Q: What does DFT-PBEsol give for CdSn3Se4 (P4/mmm)?
A: The bulk modulus B is 58 GPa.